gas-phase dissociative electron attachment e⁻ + SiH(OMe)2 → Si(OMe)2 + H⁻ / PBE0-D3(BJ)//ωB97X-D3(BJ) (remark: not checked against measurements) / 0 K thermochemical threshold energy 1.19 eV
amorphous InZnO_x (In/Zn = 1/1), In atom (bonded to 5 O; 2.73 Å from the defect) at an O vacancy (charge 0; the missing O was bonded to 3 In and 1 Zn; nearest metals Zn at 1.9 Å, In at 2.1 Å, In at 2.2 Å, In at 2.7 Å and Zn at 3.3 Å) / HSE06 on r2SCAN geometries (remark: such values missed their lab check, which had only other elements; a learned potential made the glass; the structure isn't a minimum in HSE06; it may ionize in a larger cell) / ¹¹⁵In quadrupole coupling C_Q (eQV_zz/h) -284 MHz
gas-phase reaction RuCp2 + SiH(NH2)3 → RuHCp + Si(NH2)3(cyclo[CHCHCHCHCH]), second reactant: a molecular model of a hydride on nitride; surface modeled: silicon nitride / ωB97X-D3(BJ) / length of the reacting Ru–C bond in the first reactant 2.17 angstrom / Mayer bond order in reactant 1 of the Ru–C bond involved in the reaction 2.44 / Hirshfeld charge of Ru in the first reactant 0.30 e / internuclear distance of the reacting Si–H bond in the second reactant 1.49 angstrom / Mayer bond index for the Si-H bond that reacts in the second reactant 0.95 / Si Hirshfeld charge (reactant 2) 0.42 e
amorphous In-Ga-Zn oxide (In:Ga:Zn = 3:1:1), 12 non-hydroxyl O atoms (those within 4 Å of the defect) at interstitial H (charge +1; as a hydroxyl; nearest metals Ga at 2.5 Å, Zn at 2.6 Å, In at 2.7 Å, In at 2.9 Å and In at 3.1 Å) / r²SCAN (remark: not checked against measurements; a learned potential made the glass; without the cell's charged background, about 0.2 eV higher per unit of positive charge) / mean initial-state chemical shift in O 1s binding energy with respect to the same sites in the defect-free host 0.05 eV
gaseous EtCHO⁺, doublet, cation of: propanal / ωB97X-D3(BJ) / minimum C-H bond length 1.090 angstrom / longest C–H bond length 1.116 angstrom / shortest C–C bond length 1.514 angstrom / longest C–C bond 1.538 angstrom / bond length r(C-O) 1.189 angstrom
amorphous mixed oxide of indium, gallium and zinc in the atomic proportions 1:3:2, 11 non-hydroxyl O atoms (those within 4 Å of the defect) at interstitial H (charge +1; as a hydroxyl; nearest metals Ga at 2.3 Å, Zn at 2.4 Å, Ga at 3.3 Å, Zn at 3.3 Å and Zn at 3.4 Å) / r²SCAN (remark: not checked against measurements; a learned potential made the glass; without the cell's charged background, about 0.2 eV higher per unit of positive charge) / mean initial-state chemical shift in O 1s binding energy with respect to the same sites in the defect-free host 0.09 eV
a-InGaZnO₄ (cooling rate 3 K/ps), In atom (bonded to 6 O at 2.09 to 2.32 Å), defect-free, quenched sample 5 / LAK on r2SCAN geometries (remark: such values missed their lab check, which had only other elements; a learned potential made the glass) / ¹¹⁵In quadrupole coupling C_Q (eQV_zz/h) 142 MHz
intermediate in the gas-phase formation of TaClF₄ and TiCl₃F from TaF₅ and TiCl₄ via ligand exchange, singlet, with both the old and the new bonds / r2SCAN-D4//ωB97X-D3(BJ) (remark: not checked against measurements) / H(298 K) − ΣH(free reactants, 298 K) -47.7 kJ/mol
amorphous Ga-Zn oxide (Ga:Zn = 1:2), H atom (neighbours Zn at 1.73 Å (which has 4 O), Zn at 1.92 Å (4 O); nearest O at 2.49 and 2.51 Å) with the most spin in its sphere at interstitial H (charge 0; as H on metal; nearest metals Zn at 1.7 Å, Zn at 1.9 Å, Zn at 2.9 Å, Zn at 3.0 Å and Ga at 3.1 Å) / LAK on r2SCAN geometries (remark: a learned potential made the glass; this form is never the stable one in HSE06) / isotropic ¹H HFCC 651 MHz / ¹H A-tensor principal value (smallest by absolute value) 650 MHz / ¹H hyperfine coupling tensor principal component (intermediate in magnitude) 651 MHz / ¹H hyperfine interaction along the principal axis of strongest coupling 652 MHz
CuAl2 in I4/mcm, Mo-O pair (Mo on Al's site and interstitial O), θ phase structure, 96-site supercell / r²SCAN (remark: not checked against measurements; the interaction reaches far, so further shells and periodic images may matter; only an order of magnitude, with no vibrational entropy) / equilibrium log₁₀[c_pair/(c1 c2)] in dilute solution at 100 °C (c1 and c2 for unpaired atoms, all concentrations per host atom) 4.3 / equilibrium log₁₀[c_pair/(c1 c2)] in dilute solution at 400 °C (c1 and c2 for unpaired atoms, all concentrations per host atom) 2.7
cleavage of hydrogen from surface-bound CH₂CHCHCH, with CHCHCHCH and H both staying adsorbed, on C54-TiSi₂(111) terminated by silicon / RPBE//rev-vdW-DF2 (remark: the surface itself rearranges) / transition-state energy relative to the adsorbed reactant 1.14 eV
dried amorphous SiO2, with strained, exposed Si and 1.4 free OH per nm², C atom (bonded to 3 H and C) of intact adsorbed butanal, coverage 0.69 per nm² / r2SCAN ΔSCF on r2SCAN+rVV10 geometries (remark: its lab check passed, but had no case like this; one small patch, and a learned potential made the glass; the surface is metastable, as it has a lower form; at best metastable, as a reacted form is lower) / carbon 1s ionisation energy referred to the adsorbate-free surface's vacuum level after calibration against a single measured line 291.16 eV
rhodium aluminide (RhAl) in Pm3̄m, Al_Rh at the (110) APB, with a shift of 1/2[1-11], after sliding sideways from the ideal structure / RPBE on r2SCAN geometries (remark: not checked against measurements) / E_seg at the site nearest the fault plane, negative for binding -1.263 eV
the reaction H2O* + F* → HF* + OH* on Mo(110) / r2SCAN+rVV10//rev-vdW-DF2 (remark: the same calculation in rev-vdW-DF2 missed its lab check) / reaction barrier referenced to the separately adsorbed reactants 0.57 eV
SiH₄ on the bare p(2×2)-reconstructed Ge(100) surface with buckled dimers, coverage 0.78 per nm², intact / RPBE-D3//r2SCAN+rVV10 (remark: the same calculation in r2SCAN+rVV10 missed its lab check) / Ead (negative values indicate attraction to the surface) -0.19 eV
an O vacancy with added H near the interface of amorphous HfO2 on amorphous InGa3Zn2O8, 0.7 Å into the amorphous InGa3Zn2O8 from interface 2 / HISS (remark: one site in one model; a lower structure may be missing; the passivant doesn't stay bonded at the defect; a nearby site is lower; a lower state of another sort isn't counted; includes a wider rearrangement of the stack; its depth differs with its charge; not checked against measurements) / energy required to remove the H atom to a free atom, with the Fermi level at the VBM of amorphous InGa₃Zn₂O₈ 5.83 eV / energy required to remove the H atom to a free atom, with the Fermi level at midgap of amorphous InGa₃Zn₂O₈ 3.93 eV